Computed values

r²SCAN predicts that hexagonal Au1 C2 Ga1 V4 (P-6m2) has a 400–700 nm absorption cross section per volume of a sphere in water in the small-particle limit of 13 μm²/μm³ and a 700–1350 nm absorption cross section per volume of a sphere in water in the small-particle limit of 4.1 μm²/μm³.